First-principles data

4H-SiC [P6_3mc], As–vacancy defect pair (As_Si–Va_Si), on the quasi-cubic site of Si and the quasi-cubic site of Si, net spin 2 μB at charge -1 and 1 μB at charge -2 | HISS (remark: the spin is unsure; such values missed their lab check) | E_em for electron capture at q = -1 (vertical, if radiative): 0.56 eV | vertical excitation energy from the defect level to the CBM, initial charge state -2: 1.44 eV | E_em^vert (h⁺ capture, initial q = -2): 2.24 eV | vertical absorption energy for exciting a valence band electron to the defect at charge -1: 3.12 eV
wurtzite GaN [P63mc], Cd on Ga's site next to Zn on Ga's site, net spin 2 μB at charge 0 and 1 μB at charge -1 | HISS (remark: such values missed their lab check) | E_em for electron capture at q = 0 (vertical, if radiative): 2.84 eV | vertical excitation energy from the defect level to the CBM, initial charge state -1: 3.95 eV | E_em^vert (h⁺ capture, initial q = -1): 0.11 eV | vertical absorption energy for exciting a valence band electron to the defect at charge 0: 1.22 eV
GaAs, vacancy–H defect pair (Va_Ga–H_i), net spin 1 μB at charge -1 and 0 μB at charge -2 | DD-r2SCAN (remark: such values missed their lab check) | E_em for electron capture at q = -1 (vertical, if radiative): 0.73 eV | vertical excitation energy from the defect level to the CBM, initial charge state -2: 0.97 eV | E_em^vert (h⁺ capture, initial q = -2): 0.38 eV | vertical absorption energy for exciting a valence band electron to the defect at charge -1: 0.62 eV
monoclinic HfO2, W–H defect pair (W_Hf–H_i), net spin 1 μB at charge -2 and 0 μB at charge -3 | HISS (remark: the host also self-traps holes; such values missed their lab check) | E_em^vert (h⁺ capture, initial q = -3): 5.03 eV
baddeleyite (ZrO2), C substitutional on O (C_O), on the O site with 3 Zr neighbours at a mean 2.09 Å, net spin 0 μB at charge +6 and 1 μB at charge +5 | r2SCAN meta-GGA (remark: it has rearranged away from the named sites; one charge is never the lowest (negative U); an unsure charge correction; the host also self-traps holes; such energies were too low in their lab check) | E_em^vert (h⁺ capture, initial q = +5): 0.19 eV
C [Fd-3m], interstitial C (C_i), net spin 1 μB at charge -1 and 0 μB at charge -2, in a metastable form at charge -1 | DD-r2SCAN (remark: such values missed their lab check) | E_em for electron capture at q = -1 (vertical, if radiative): 0.34 eV | vertical excitation energy from the defect level to the CBM, initial charge state -2: 0.49 eV | E_em^vert (h⁺ capture, initial q = -2): 5.10 eV | vertical absorption energy for exciting a valence band electron to the defect at charge -1: 5.25 eV
anatase (TiO2), Co substitutional on Ti (Co_Ti), net spin 3 μB at charge 0 and 4 μB at charge -1, in a metastable form at charge 0 | HSE06 hybrid DFT (remark: the same atoms are lower as another defect; a lower electronic state was found; such energies were too low in their lab check) | E_em for electron capture at q = 0 (vertical, if radiative): 1.66 eV
rutile GeO2 [P42/mnm], Os on Ge's site, net spin 0 μB at charge +2 and 1 μB at charge +1 | HISS (remark: a lower electronic state was found; such values missed their lab check) | E_em for electron capture at q = +2 (vertical, if radiative): 3.07 eV | vertical excitation energy from the defect level to the CBM, initial charge state +1: 4.79 eV | E_em^vert (h⁺ capture, initial q = +1): 0.25 eV | vertical absorption energy for exciting a valence band electron to the defect at charge +2: 1.97 eV
GaP, H interstitial defect (H_i), net spin 0 μB at charge +1 and 1 μB at charge 0, in a metastable form at charge 0 | HSE06 hybrid DFT (remark: one charge is never the lowest (negative U); such energies were too low in their lab check) | E_em for electron capture at q = +1 (vertical, if radiative): 0.33 eV | vertical excitation energy from the defect level to the CBM, initial charge state 0: 0.86 eV | E_em^vert (h⁺ capture, initial q = 0): 1.39 eV | vertical absorption energy for exciting a valence band electron to the defect at charge +1: 1.93 eV
AlN, Cr substitutional on Al (Cr_Al), net spin 1 μB at charge +2 and 2 μB at charge +1 | r2SCAN meta-GGA (remark: such energies were too low in their lab check) | E_em for electron capture at q = +2 (vertical, if radiative): 4.24 eV | vertical absorption energy for exciting a valence band electron to the defect at charge +2: 0.67 eV
tetragonal SrTiO3 [I4/mcm], Ni substitutional on Ti (Ni_Ti), net spin 0 μB at charge 0 and 1 μB at charge -1 | HSE06 hybrid DFT (remark: one charge is never the lowest (negative U); depends on the cell's size; may include a distortion of the host itself; such energies were too low in their lab check) | E_em for electron capture at q = 0 (vertical, if radiative): 1.20 eV | vertical absorption energy for exciting a valence band electron to the defect at charge 0: 2.15 eV
CdTe, interstitial Te (Te_i), net spin 0 μB at charge +2 and 1 μB at charge +1 | DD-r2SCAN (remark: the same atoms are lower as another defect; such values missed their lab check) | E_em for electron capture at q = +2 (vertical, if radiative): 0.66 eV | vertical absorption energy for exciting a valence band electron to the defect at charge +2: 1.14 eV
InGaZnO4 [P2/m], Al–vacancy defect pair (Al_Zn–Va_Zn), with its cations ordered, net spin 1 μB at charge +2 and 0 μB at charge +1 | DD-r2SCAN (remark: one charge is never the lowest (negative U); such values missed their lab check) | E_em for electron capture at q = +2 (vertical, if radiative): 0.83 eV | vertical excitation energy from the defect level to the CBM, initial charge state +1: 3.93 eV | E_em^vert (h⁺ capture, initial q = +1): 0.15 eV | vertical absorption energy for exciting a valence band electron to the defect at charge +2: 3.25 eV
Si2N2O [Cmc21], Cu on Si's site, net spin 2 μB at charge -1 and 1 μB at charge -2 | DD-r2SCAN (remark: such values missed their lab check) | E_em for electron capture at q = -1 (vertical, if radiative): 4.01 eV | vertical excitation energy from the defect level to the CBM, initial charge state -2: 5.54 eV | E_em^vert (h⁺ capture, initial q = -2): 2.51 eV | vertical absorption energy for exciting a valence band electron to the defect at charge -1: 4.04 eV
bixbyite In2O3 [Ia-3], Os substitutional on In (Os_In), on the In site with 6 O neighbours at a mean 2.18 Å, net spin 3 μB at charge +2 and 2 μB at charge +1 | HISS (remark: the host also self-traps holes; such values missed their lab check) | E_em^vert (h⁺ capture, initial q = +1): 1.61 eV | vertical absorption energy for exciting a valence band electron to the defect at charge +2: 3.34 eV
β-Si3N4 [P6_3/m], H–H defect pair (H_i–H_i), net spin 1 μB at charge -1 and 0 μB at charge -2, in a metastable form at charge -1 | HISS (remark: one charge is never the lowest (negative U); the pair isn't bound at some charges; such values missed their lab check) | E_em for electron capture at q = -1 (vertical, if radiative): 1.78 eV | vertical excitation energy from the defect level to the CBM, initial charge state -2: 4.88 eV | E_em^vert (h⁺ capture, initial q = -2): 1.75 eV | vertical absorption energy for exciting a valence band electron to the defect at charge -1: 4.84 eV